PET-MAD-S 1.6 (machine-learned potential) predicts that WMoP3As (space group Cm) has a volume of 15.4 Å³/atom.

DFT (LDA) predicts that WVN2 (space group P3m1) has a volume of 10.9 Å³/atom.

In experiments on Au (Fm-3m), the bulk modulus is 166 GPa (approximate). DFT-PBEsol predicts that Au (space group Fm-3m) has a bulk modulus of 177 GPa.

Measurements on InP (F-43m) find a band gap of 1.35 eV (sphalerite, at Γ). HSEsol predicts that zinc-blende InP (space group F-43m) has a calculated band gap of 1.29 eV.

GW (G0W0@PBE) gives Al3PAs2 (space group P3m1) ((0001) plane strained biaxially by +0.5%) a calculated band gap of 2.05 eV.

GFN1-xTB (tight binding) gives W4GaSe8 (space group F-43m) (remark: doubtful: the average over energy may be far from the value at the Fermi level itself, and can even change the other way) a density of states within about 0.4 eV of the Fermi level of 0.398 states/eV per atom.

PET-MAD-S 1.6+D3(BJ) (machine-learned potential) predicts that HgZn5Te6 (space group Cm) ((100) plane strained biaxially by -2%) has a volume of 28.2 Å³/atom.

DFT-r2SCAN gives ZnCdBi4O12 (space group Pm) ((100) plane strained biaxially by -0.8%) a calculated band gap of 0.17 eV.

GFN1-xTB (tight binding) predicts that ordered Ge0.75Si0.25 (space group R3m) (remark: without LO-TO splitting) has a highest zone-center phonon of 322 cm-1.

DFT (LDA) gives GeAs2S2Te2 (space group Imm2) a volume of 23.5 Å³/atom.

DFT-PBEsol gives Li2AgBi (space group Fm-3m) a density of 7.568 g/cm³, a mean distance to the nearest neighbour of 2.867 Å, a lattice constant a of 6.621 Å and a mean distance from the Bi site to its 8 nearest neighbours of 2.867 Å.

DFT (LDA) gives WPt (space group Pmma) (on the lattice of WAg) a density of states within about 0.2 eV of the Fermi level of 0.624 states/eV per atom and a mean Fermi velocity of 4.286 10⁵ m/s.